Computed values

At the SCAN level, gallium monophosphide shows a theoretical minimum vertical band gap of 2.177 eV. As measured, GaP (F-43m) has a smallest direct gap of 2.9 eV (300 K).
At the HSE06@PBE level, GaAl2Sb3 (P3m1) (at 4 GPa) shows a theoretical minimum vertical band gap of 1.447 eV.
According to PBE+D3(BJ)-ATM, the hafnium tin oxide HfSnO4 (I4_1/amd, No. 141) has a theoretical minimum vertical band gap of 2.485 eV.
At the HSE level, the barium tin titanium oxide BaSnTi2O6 (Pmm2, No. 25) shows a theoretical minimum vertical band gap of 2.338 eV.
At the GW (G0W0 from PBE) level, ordered AlAs0.5P0.5 (P3m1, No. 156) shows a theoretical minimum vertical band gap of 2.660 eV.
At the LDA level, the scandium yttrium aluminum nitride ScYAl2N4 (P2/m, No. 10) shows a theoretical minimum vertical band gap of 0.585 eV.
According to AM05, the rubidium indium scandium selenide Rb2InScSe4 (I-42m, No. 121) has a theoretical minimum vertical band gap of 2.226 eV.
According to GW (G0W0 from PBE), HfNiGe (F-43m) (+2% biaxial strain in the (001) plane, other dimensions held) has a theoretical minimum vertical band gap of 1.911 eV.